amorphous ternary oxide containing indium and zinc in a mole ratio of 1 to 1, In atom (bonded to 6 O; 3.35 Å from the defect) at an O vacancy holding one H (charge -1; as H on metal; the missing O was bonded to 2 In and 1 Zn; nearest metals In at 1.6 Å, In at 1.8 Å, Zn at 2.3 Å, In at 3.2 Å and In at 3.3 Å) by LAK on r2SCAN geometries (remark: such values missed their lab check, which had only other elements; a learned potential made the glass; the structure isn't a minimum in HSE06; it may ionize in a larger cell; metals trap two of the electrons, and in HSE06 such forms are almost never as stable as charge +1) -> quadrupole coupling constant C_Q of ¹¹⁵In -163 MHz
a-InGaZnO4 (low density, 5.53 g/cc), In atom (bonded to 4 O; to 5 O without the defect; 2.42 Å from the defect) at an O vacancy (charge +2; the missing O was bonded to 1 In, 2 Ga and 1 Zn; nearest metals In at 2.4 Å, Ga at 2.5 Å, Zn at 2.5 Å, Ga at 2.7 Å and Ga at 3.3 Å) by DFT-r2SCAN (remark: such values missed their lab check, which had only other elements; a learned potential made the glass) -> quadrupole coupling constant C_Q of ¹¹⁵In -294 MHz, electric-field-gradient (EFG) asymmetry η 0.33
non-crystalline In–Ga–Zn oxide with [In]:[Ga]:[Zn] = 3:1:1, In atom (with a share of the trapped electrons; neighbours O at 2.04, 2.15, 2.19 and 2.53 Å; nearest metal Ga at 2.67 Å; 2.87 Å from the defect) at an O vacancy holding one H (charge -1; as H on metal; the missing O was bonded to 3 In and 1 Ga; nearest metals Ga at 1.7 Å, In at 2.4 Å, In at 2.6 Å, In at 2.9 Å and In at 3.4 Å) by LAK on r2SCAN geometries (remark: such values missed their lab check, which had only other elements; a learned potential made the glass; it may ionize in a larger cell; metals trap two of the electrons, and in HSE06 such forms are almost never as stable as charge +1; includes a lasting rearrangement of the glass) -> quadrupole coupling constant C_Q of ¹¹⁵In 269 MHz, electric-field-gradient (EFG) asymmetry η 0.81
amorphous In2O3 (a-In2O3), In atom (bonded to 5 O; 2.94 Å from the defect) at an O vacancy (charge +2; the missing O was bonded to 3 In; nearest metals In at 2.5 Å, In at 2.7 Å, In at 2.8 Å, In at 2.9 Å and In at 3.6 Å) by DFT-r2SCAN (remark: such values missed their lab check, which had only other elements; a learned potential made the glass) -> quadrupole coupling constant C_Q of ¹¹⁵In 189 MHz, electric-field-gradient (EFG) asymmetry η 0.49
amorphous In-Ga oxide (In:Ga = 2:1), In atom (bonded to 6 O at 2.09 to 2.46 Å), defect-free, quenched sample 1 by LAK on r2SCAN geometries (remark: such values missed their lab check, which had only other elements; a learned potential made the glass) -> quadrupole coupling constant C_Q of ¹¹⁵In 275 MHz
non-crystalline In–Ga–Zn oxide with [In]:[Ga]:[Zn] = 2:1:1, In atom (with a share of the trapped electrons; neighbours O at 2.07, 2.10 and 2.11 Å; nearest metal In at 2.86 Å; 4.0 Å from the defect) at an O vacancy holding one H (charge -1; as H on metal; the missing O was bonded to 1 In and 2 Ga; nearest metals Ga at 1.9 Å, In at 2.0 Å, Ga at 2.7 Å, Zn at 3.1 Å and Zn at 3.3 Å) by DFT-r2SCAN (remark: such values missed their lab check, which had only other elements; a learned potential made the glass; it may ionize in a larger cell; metals trap two of the electrons, and in HSE06 such forms are almost never as stable as charge +1) -> quadrupole coupling constant C_Q of ¹¹⁵In 211 MHz, electric-field-gradient (EFG) asymmetry η 0.74
amorphous ternary oxide containing indium and gallium in a mole ratio of 3 to 1, In atom (bonded to 5 O at 2.07 to 2.13 Å), defect-free, melt-quenched sample 1 by HSE06 on r2SCAN geometries (remark: such values missed their lab check, which had only other elements; a learned potential made the glass) -> quadrupole coupling constant C_Q of ¹¹⁵In -75 MHz
non-crystalline In–Ga–Zn oxide with [In]:[Ga]:[Zn] = 2:1:3, In atom (bonded to 6 O; to 5 O without the defect; 3.81 Å from the defect) at an O vacancy holding two H (charge 0; as two H on metals; the missing O was bonded to 1 In and 2 Zn; nearest metals Zn at 2.2 Å, In at 2.2 Å, Zn at 2.4 Å, In at 2.9 Å and Zn at 3.2 Å) by DFT-r2SCAN (remark: such values missed their lab check, which had only other elements; a learned potential made the glass; the sign means little, as η is near 1) -> quadrupole coupling constant C_Q of ¹¹⁵In 161 MHz, electric-field-gradient (EFG) asymmetry η 0.91
non-crystalline In–Ga–Zn oxide with [In]:[Ga]:[Zn] = 4:2:3, In atom (bonded to 5 O at 2.08 to 2.24 Å), defect-free, melt-quenched sample 3 by HSE06 on r2SCAN geometries (remark: such values missed their lab check, which had only other elements; a learned potential made the glass) -> quadrupole coupling constant C_Q of ¹¹⁵In 343 MHz
amorphous In-Zn oxide (In:Zn = 2:1), In atom (bonded to 6 O at 2.12 to 2.43 Å), defect-free, quenched sample 2 by LAK on r2SCAN geometries (remark: such values missed their lab check, which had only other elements; a learned potential made the glass) -> quadrupole coupling constant C_Q of ¹¹⁵In 286 MHz
amorphous In-Ga-Zn oxide (In:Ga:Zn = 10:1:1), In atom (bonded to 6 O; 2.72 Å from the defect) at interstitial H (charge -1; as a hydroxyl; nearest metals In at 2.6 Å, Zn at 2.6 Å, In at 2.7 Å, In at 2.8 Å and Zn at 2.9 Å) by DFT-r2SCAN (remark: such values missed their lab check, which had only other elements; a learned potential made the glass; it may ionize in a larger cell; metals trap two of the electrons, and in HSE06 such forms are almost never as stable as charge +1) -> quadrupole coupling constant C_Q of ¹¹⁵In 179 MHz, electric-field-gradient (EFG) asymmetry η 0.80
non-crystalline In–Ga–Zn oxide with [In]:[Ga]:[Zn] = 2:2:1, In atom (bonded to 6 O at 2.13 to 2.27 Å), defect-free, melt-quenched sample 7 by DFT-r2SCAN (remark: such values missed their lab check, which had only other elements; a learned potential made the glass) -> quadrupole coupling constant C_Q of ¹¹⁵In 166 MHz, electric-field-gradient (EFG) asymmetry η 0.60
non-crystalline In–Ga–Zn oxide with [In]:[Ga]:[Zn] = 3:1:2, In atom (bonded to 5 O at 2.02 to 2.31 Å), defect-free, melt-quenched sample 3 by DFT-r2SCAN (remark: such values missed their lab check, which had only other elements; a learned potential made the glass) -> quadrupole coupling constant C_Q of ¹¹⁵In -130 MHz, electric-field-gradient (EFG) asymmetry η 0.76
non-crystalline In–Ga–Zn oxide with [In]:[Ga]:[Zn] = 4:1:1, In atom (bonded to 6 O at 2.11 to 2.32 Å), defect-free, melt-quenched sample 3 by r2SCAN with semicore states (remark: such values missed their lab check, which had only other elements; a learned potential made the glass) -> quadrupole coupling constant C_Q of ¹¹⁵In -237 MHz
non-crystalline In–Ga–Zn oxide with [In]:[Ga]:[Zn] = 1:3:2, In atom (bonded to 6 O at 2.11 to 2.28 Å), defect-free, melt-quenched sample 5 by HSE06 on r2SCAN geometries (remark: such values missed their lab check, which had only other elements; a learned potential made the glass) -> quadrupole coupling constant C_Q of ¹¹⁵In 123 MHz
non-crystalline In–Ga–Zn oxide with [In]:[Ga]:[Zn] = 2:1:2, In atom (bonded to 5 O; 3.79 Å from the defect) at interstitial H (charge +1; as a hydroxyl; nearest metals In at 2.5 Å, Ga at 2.7 Å, In at 2.7 Å, In at 2.9 Å and Ga at 2.9 Å) by LAK on r2SCAN geometries (remark: such values missed their lab check, which had only other elements; a learned potential made the glass) -> quadrupole coupling constant C_Q of ¹¹⁵In -155 MHz
amorphous ternary oxide containing indium and zinc in a mole ratio of 1 to 3, In atom (with a share of the trapped electrons; neighbours O at 2.14, 2.19 and 2.20 Å; nearest metal Zn at 2.86 Å; 1.7 Å from the defect) at an O vacancy (charge 0; the missing O was bonded to 1 In and 3 Zn; nearest metals In at 1.7 Å, Zn at 1.8 Å, Zn at 1.9 Å, Zn at 2.3 Å and Zn at 3.4 Å) by LAK on r2SCAN geometries (remark: such values missed their lab check, which had only other elements; a learned potential made the glass) -> quadrupole coupling constant C_Q of ¹¹⁵In -288 MHz, electric-field-gradient (EFG) asymmetry η 0.07